First-principles data

Calculations on Sn2BiScSe2S3 (Cm) with r²SCAN yield a calculated VBM–CBM gap of 0.69 eV.